{"formula": "Ca2Se3", "sg": "P-1, No. 2", "xc": "PET-OMAD-S (machine-learned potential)", "shear modulus (Hill average) [GPa]": 19.67, "Young's modulus (Hill average) [GPa]": 51.49, "Poisson's ratio (Hill average)": 0.309, "longitudinal speed of sound in a polycrystal [km/s]": 4.153, "transverse speed of sound in a polycrystal [km/s]": 2.184, "elastic Debye temperature [K]": 246.9}
{"formula": "HfSrSb2", "sg": "R-3m, No. 166", "xc": "MACE-MPA-0 (machine-learned potential)", "shear modulus (Hill average) [GPa]": 31.34, "Young's modulus (Hill average) [GPa]": 78.24, "elastic constant C11 [GPa]": 93.88, "elastic constant C12 [GPa]": 24.82, "elastic constant C13 [GPa]": 38.51, "elastic constant C33 [GPa]": 75.27}